{"compound": "ZnHgCdTe3", "space_group": "P3m1", "method": "MACE-MPA-0 (machine-learned potential)", "elastic constant C44 [GPa]": 12.36, "Poisson's ratio (Hill average)": 0.328, "longitudinal speed of sound in a polycrystal [km/s]": 3.046, "transverse speed of sound in a polycrystal [km/s]": 1.540, "elastic Debye temperature [K]": 158.0}
{"compound": "SnPbS2", "space_group": "Amm2", "system": "+2% biaxial strain in the (001) plane, other dimensions held", "method": "r2SCAN", "remark": "doubtful: the k-points may have missed a band edge, or a crossing of bands", "mean electron effective mass [m_e]": 0.23}
{"compound": "titanium diselenide", "space_group": "P63/mmc", "method": "rev-vdW-DF2", "formation energy [eV/atom]": -1.0}
{"compound": "ZnCd4S5", "space_group": "I-4m2", "system": "-2.4% biaxial strain in the (001) plane, other dimensions held", "method": "r2SCAN", "calculated smallest direct gap [eV]": 1.748}
{"compound": "CdMgRb2F6", "space_group": "Fm-3m", "system": "+1% biaxial strain in the (001) plane", "method": "PBEsol+D3", "mean electron effective mass [m_e]": 0.50}
{"compound": "Be3Cd2O5", "space_group": "I-4m2", "method": "MACE-MPA-0 (machine-learned potential)", "shear modulus (Hill average) [GPa]": 60.01, "Young's modulus (Hill average) [GPa]": 158.6, "elastic constant C11 [GPa]": 248.2, "elastic constant C12 [GPa]": 50.42, "elastic constant C13 [GPa]": 124.1, "elastic constant C33 [GPa]": 263.5}
{"compound": "XeC2O4F2", "space_group": "C2/m", "system": "at 1 GPa", "method": "rVV10", "longest distance from F to its first shell of neighbours [Å]": 2.056, "change in volume [%]": -6.695}
{"compound": "CaPb4Te5", "space_group": "R-3m", "method": "SCAN", "hole mass (harmonic mean over directions) [m_e]": 0.147}